AlBN2, (11-20) slab, ~7 Å thick, indexed on the ordered crystal's axes, outermost Al replaced by In; PBE; E_vac − E_CBM: 3.4 eV
HfTiCo2Sb2 in R3m, (11-20) surface, 4.2 Å film; PBEsol; E_vac − E_CBM: 4.0 eV
WMoSe3Te in C2/m, free-standing 2D crystal, 1L nanosheet; r2SCAN (remark: doubtful); E_vac − E_CBM: 4.1 eV
indium gallium nitride (InGaN2) in Pmc2_1, (010)-oriented surface, 5.9-Å-thick slab; HSE06@PBE; E_vac − E_CBM: 4.3 eV
Cs3OCl (010) in Pnma, 9.0-Å-thick slab; PBE; E_vac − E_CBM: 1.1 eV
hexagonal lithium peroxide (11-20) in P6_3/mmc, 7.9-Å-thick slab; rSCAN; E_vac − E_CBM: 2.5 eV
Hf2N2O (101) in I4/mmm, 3.7-Å-thick slab; PBEsol; E_vac − E_CBM: 2.3 eV
SnZnSi2O6 (001) in C2/c, 10.2-Å-thick slab; PBEsol; E_vac − E_CBM: 3.4 eV
SnGeBi3SbSe8, free-standing 2D crystal; r2SCAN (remark: doubtful); E_vac − E_CBM: 5.6 eV
mercury zinc selenide (HgZnSe2) in P3m1, (11-20)-oriented surface, 6.2-Å-thick slab; PBEsol; E_vac − E_CBM: 4.2 eV
alpha-tin monoxide, free-standing 2D crystal, 1L nanosheet; vdW-DF-cx; E_vac − E_CBM: 2.2 eV; vs observed: SnO (P4/nmm): electron affinity 3.8 eV (printed film about 4 nm thick, UPS)
silver aluminum sulfide (11-20) in P3m1, 15.7-Å-thick slab; PBE+D3; E_vac − E_CBM: 4.1 eV
BiSb3Te6 in Pm, sheet, 1 layer; PBE+D3(BJ); E_vac − E_CBM: 4.2 eV
carbon dioxide, (0001) slab, thickness ≈ 8 Å; PBEsol; E_vac − E_CBM: 3.9 eV
zirconia (010) in Pnma, 3.4-Å-thick slab; AM05; E_vac − E_CBM: 2.7 eV; vs observed: ZrO2 (phase not stated): electron affinity 2.07 eV
barium indium oxide (Ba3In2O6) in I4/mmm, (101)-oriented surface, 8.2-Å-thick slab; vdW-DF2; E_vac − E_CBM: 3.5 eV
indium gallium phosphide (InGa2P3) in I-4m2, (100)-oriented surface, 5.9-Å-thick slab; LDA; E_vac − E_CBM: 5.2 eV
WTeS in C2/m, free-standing 2D crystal, 1L nanosheet; PBE+D3(BJ); E_vac − E_CBM: 3.4 eV
tetragonal γ-lithium aluminate (001), 6.3-Å-thick slab; PW91; E_vac − E_CBM: 2.6 eV
CdI2-type hafnium diselenide, free-standing 2D crystal, 2-layer; HSE06@PBE; E_vac − E_CBM: 4.7 eV
HfZrS4 in C2/m, sheet, 2 layers; LDA; E_vac − E_CBM: 5.6 eV
GaAl4P3As2 in Imm2, (100) surface, 7.9 Å film; PBE0@PBE; E_vac − E_CBM: 3.7 eV
Al3PAs2 (010) in Cc, 6.0-Å-thick slab; HSE06@PBE; E_vac − E_CBM: 4.9 eV
Cu4OSe in P-43m, (110) surface, 9.9 Å film; HSE06; E_vac − E_CBM: 5.2 eV